First-principles data

LAK on r²SCAN geometries predicts that Zn$_{2}$SnO$_{4}$ (P$_{4122}$):Ta_Zn 12.5%, 3.1×10²¹ cm⁻³ (r2SCAN cell dimensions of the dopant-free crystal, periodic neutral dopants on 6-coordinate sites with O ligands, local point group 1, spin-orbit effects excluded) (remark: not checked against measurements; its carriers are neither clearly free nor bound) has a theoretical mean energy of the second-lowest minority-spin in-gap impurity band relative to the VBM of 2.07 eV, a theoretical lower edge of the second-lowest minority-spin impurity band in the band gap relative to the VBM of 1.30 eV, a theoretical maximum energy of the second-lowest minority-spin in-gap impurity band above the VBM of 2.44 eV, a fractional occupancy of the second-lowest impurity band in the band gap, minority spin of 100 %, a localization on Ta of the next-to-lowest minority-spin impurity band in the gap of 6 % and a site-projected weight on the neighbors of Ta (second in-gap impurity band from the bottom, minority spin) of 40 %.